Computed values

Within r2SCAN, a Sc substitutional on La in orthorhombic CuLa₂O₄ (1 out of 8) is found to have a substitution energy E_sub of 0.74 eV.